We ran r²SCAN on the Pb/BAs(110) contact and found that its interface energy is 1.01 J/m². We ran r²SCAN+rVV10 with HSE06 band edges on Pm-3m SrTiO3(110) on R-3c AlF3(10-14) and found that its valence offset (film less substrate) is 3.36 eV and its conduction offset (film less substrate) is -4.05 eV. When ML α-In₂Se₃ (tetrahedral In down) supported on Ta₂Se is calculated with r²SCAN+rVV10, the unrelaxed work of separation is 0.330 J/m², the spacing is 3.15 Å, the work function of the contact is 3.77 eV and the change of vacuum level on adding the sheet is 1.69 eV. When WS₂/ZrNCl bilayer is calculated with HSE06 with r²SCAN's spin-orbit shift, the calculated lower sheet's gap is 2.88 eV and the calculated upper sheet's gap is 2.04 eV. We ran r²SCAN+rVV10 with HSE06 band edges on the Te(101̄0)/BaSiO₃(001) heterojunction and found that its valence offset (film less substrate) is 2.19 eV and its conduction offset (film less substrate) is -3.86 eV. We ran r²SCAN on the Pd/ZnS(110) contact and found that its interface energy is 0.736 J/m². When In2Se3-tet/WSeS bilayer is calculated with r²SCAN+rVV10, the binding energy is 14.7 meV/Å², the spacing is 3.44 Å and the interface dipole is -0.0146 eV. When CaO3 (space group Aea2) is calculated with r²SCAN+rVV10, the volume is 11.9 Å³/atom.